r²SCAN+rVV10 with HSE06 band edges gives NbBO4(110) on top of Si(100) a band offset VBM(film) − VBM(substrate) of -2.80 eV and a band offset CBM(film) − CBM(substrate) of 0.388 eV.

r²SCAN+rVV10 with HSE06 band edges predicts that KCuO2(010) on top of IrP3(110) has a band offset VBM(film) − VBM(substrate) of -2.71 eV and a band offset CBM(film) − CBM(substrate) of -0.460 eV.

r²SCAN+rVV10 with HSE06 band edges predicts that Fdd2 TiP2S6(110) on I41/a ZrGeO4(001) has a band offset VBM(film) − VBM(substrate) of 2.27 eV and a band offset CBM(film) − CBM(substrate) of -1.23 eV.

r²SCAN+rVV10 with HSE06 band edges gives CuGaSe2(101) on top of La2SiO5(100) a band offset VBM(film) − VBM(substrate) of 1.88 eV and a band offset CBM(film) − CBM(substrate) of -3.00 eV.

r²SCAN+rVV10 with HSE06 band edges gives Pbcn CaNb2O6(010) on I4/mmm SrO2(001) a band offset VBM(film) − VBM(substrate) of -1.46 eV and a band offset CBM(film) − CBM(substrate) of -0.881 eV.

r²SCAN+rVV10 with HSE06 band edges predicts that R-3m CuInO2(01-12) on I41/amd HfSiO4(100) has a band offset VBM(film) − VBM(substrate) of 2.38 eV and a band offset CBM(film) − CBM(substrate) of -3.22 eV.

r²SCAN+rVV10 with HSE06 band edges gives BeAl2O4(100) on top of MoSe2(0001), fit 2 a band offset VBM(film) − VBM(substrate) of -1.53 eV and a band offset CBM(film) − CBM(substrate) of 5.47 eV.

r²SCAN+rVV10 with HSE06 band edges predicts that Ca2PI(0001) on top of hexagonal BN(0001) has a band offset VBM(film) − VBM(substrate) of 1.26 eV and a band offset CBM(film) − CBM(substrate) of -1.93 eV.

r²SCAN+rVV10 with HSE06 band edges gives Li2S(111) on top of MoSe2(0001) a band offset VBM(film) − VBM(substrate) of 0.368 eV and a band offset CBM(film) − CBM(substrate) of 3.29 eV.

r²SCAN+rVV10 with HSE06 band edges gives RbCl(100) on top of ferroelectric orthorhombic ZrO2(100) a band offset VBM(film) − VBM(substrate) of 0.0754 eV and a band offset CBM(film) − CBM(substrate) of 0.867 eV.

r²SCAN+rVV10 with HSE06 band edges predicts that Pm-3m SrTiO3(100) on Fm-3m SnF3(100) has a band offset VBM(film) − VBM(substrate) of 0.337 eV and a band offset CBM(film) − CBM(substrate) of -0.298 eV.

r²SCAN+rVV10 with HSE06 band edges gives AlInAs2(100) [zincblende (110)] on top of Bi2O2Te(103) a band offset VBM(film) − VBM(substrate) of -0.0346 eV and a band offset CBM(film) − CBM(substrate) of 1.16 eV.

r²SCAN+rVV10 with HSE06 band edges gives Ar(111) on top of Nb2O5(001) a band offset VBM(film) − VBM(substrate) of -2.04 eV and a band offset CBM(film) − CBM(substrate) of 4.27 eV.

r²SCAN+rVV10 with HSE06 band edges gives trigonal Si3N4(10-10) on top of CaF2(110) a band offset VBM(film) − VBM(substrate) of 3.79 eV and a band offset CBM(film) − CBM(substrate) of 0.436 eV.

r²SCAN+rVV10 with HSE06 band edges gives Sr3V2O8(01-12) on top of BaZnF4(110) a band offset VBM(film) − VBM(substrate) of 1.50 eV and a band offset CBM(film) − CBM(substrate) of -0.438 eV.

r²SCAN+rVV10 with HSE06 band edges gives CdO(100) on top of K2PtCl6(100) a band offset VBM(film) − VBM(substrate) of 0.779 eV and a band offset CBM(film) − CBM(substrate) of -1.27 eV.

r²SCAN+rVV10 with HSE06 band edges gives Sr3GeO(100) on top of Cu2O(110) a band offset VBM(film) − VBM(substrate) of 1.78 eV and a band offset CBM(film) − CBM(substrate) of 0.486 eV.

r²SCAN+rVV10 with HSE06 band edges gives F-43m InSb(110) on P213 FeSi(110) a band offset VBM(film) − VBM(substrate) of 0.272 eV and a band offset CBM(film) − CBM(substrate) of -1.09 eV.

r²SCAN+rVV10 with HSE06 band edges predicts that PbS(111) on top of UO2F2(0001) has a band offset VBM(film) − VBM(substrate) of 3.54 eV and a band offset CBM(film) − CBM(substrate) of -0.330 eV.

r²SCAN+rVV10 with HSE06 band edges gives I-43d Th3P4(100) on Fdd2 Ba3P4(110) a band offset VBM(film) − VBM(substrate) of 0.431 eV and a band offset CBM(film) − CBM(substrate) of -0.0929 eV.

r²SCAN+rVV10 with HSE06 band edges gives Li2S(110) on top of AlP(110) a band offset VBM(film) − VBM(substrate) of -1.42 eV and a band offset CBM(film) − CBM(substrate) of 0.640 eV.

r²SCAN+rVV10 with HSE06 band edges gives AgCoO2(10-10) on top of InGaAs2(100) [zincblende (110)] a band offset VBM(film) − VBM(substrate) of -1.25 eV and a band offset CBM(film) − CBM(substrate) of 0.985 eV.

r²SCAN+rVV10 with HSE06 band edges gives BAs(110) on top of Ag2SO4(011) a band offset VBM(film) − VBM(substrate) of 1.90 eV and a band offset CBM(film) − CBM(substrate) of 0.493 eV.

r²SCAN+rVV10 with HSE06 band edges gives RuS2(100) on top of SrTiO3(110), fit 2 a band offset VBM(film) − VBM(substrate) of 1.95 eV and a band offset CBM(film) − CBM(substrate) of 0.359 eV.

r²SCAN+rVV10 with HSE06 band edges gives Cu3VSe4(110) on top of tetragonal BaTiO3(110), fit 2 a band offset VBM(film) − VBM(substrate) of 2.18 eV and a band offset CBM(film) − CBM(substrate) of 0.590 eV.

r²SCAN+rVV10 with HSE06 band edges gives BiTaO4(010) on top of MgAl2O4(111) a band offset VBM(film) − VBM(substrate) of 0.742 eV and a band offset CBM(film) − CBM(substrate) of -2.31 eV.

r²SCAN+rVV10 with HSE06 band edges predicts that Te2O5(100) on top of BaAgP(0001) has a band offset VBM(film) − VBM(substrate) of -1.39 eV and a band offset CBM(film) − CBM(substrate) of 1.21 eV.

r²SCAN+rVV10 with HSE06 band edges gives R-3m KDyS2(10-14) on Fd-3m Ge(110) (remark: 4f levels left out) a band offset VBM(film) − VBM(substrate) of -2.16 eV and a band offset CBM(film) − CBM(substrate) of 0.332 eV.

r²SCAN+rVV10 with HSE06 band edges predicts that Cmc21 BaMgF4(010) on P41212 SiO2(100) has a band offset VBM(film) − VBM(substrate) of -0.346 eV and a band offset CBM(film) − CBM(substrate) of 1.56 eV.

r²SCAN+rVV10 with HSE06 band edges predicts that CdSiAs2(101) on top of cubic GeTe(100) has a band offset VBM(film) − VBM(substrate) of -0.776 eV and a band offset CBM(film) − CBM(substrate) of 0.397 eV.

r²SCAN+rVV10 with HSE06 band edges predicts that Cmc21 Rb2Se3(010) on F-43m GaAs(100) has a band offset VBM(film) − VBM(substrate) of -1.34 eV and a band offset CBM(film) − CBM(substrate) of -1.11 eV.

r²SCAN+rVV10 with HSE06 band edges gives Cu2HgSiS4(110) on top of CuInO2(01-12) a band offset VBM(film) − VBM(substrate) of 0.308 eV and a band offset CBM(film) − CBM(substrate) of 0.262 eV.